First-principles data

DFT-r2SCAN predicts that LaTa7O19 (P-6c2) has a total magnetic moment per atom of 0.00 μB/atom.

r²SCAN+U gives NaFeMoO₅ (No. 156) a total magnetic moment per atom of 0.00 μB/atom.

DFT-r2SCAN predicts that Ba2CuInS4 (P21) has a total magnetic moment per atom of 0.00 μB/atom.

r²SCAN+rVV10 gives BaSrAu2As2 (Pmma) a total magnetic moment per atom of 0.00 μB/atom.